First-principles data

According to HSE, Pd$_{\mathrm{In}}$ in cubic InAl$_3$As$_4$ (P$\bar{4}$3m) (ordered alloy) has a shortest Pd–As bond length, q = +1 of 2.44 Å, an off-centre displacement of the Pd atom at charge +1 of 0.14 Å, a shortest Pd–As bond length, q = 0 of 2.48 Å, an off-centre displacement of the Pd atom at charge 0 of 0.01 Å, a shortest Pd–As bond length, q = -1 of 2.46 Å and an off-centre displacement of the Pd atom at charge -1 of 0.15 Å.